DFT results

We ran HSE06@PBE on an isolated sheet of rhombohedral S2W (3L) (remark: doubtful) and found that its electron affinity is 3.57 eV.